DFT results

Task: estimate the HSE06 on r2SCAN geometries result for an In atom (bonded to 5 O; 3.18 Å from the defect) at an O vacancy holding one H (charge +1; as H on metal; the missing O was bonded to 2 In, 1 Ga and 1 Zn; nearest metals Zn at 2.1 Å, Ga at 2.2 Å, In at 2.6 Å, In at 2.7 Å and Ga at 3.3 Å) in low-density amorphous InGaZnO4 (4.75 g/cm³) (remark: such values missed their lab check, which had only other elements; a learned potential made the glass; the sign means little, as η is near 1).
Answer: ¹¹⁵In C_Q -109 MHz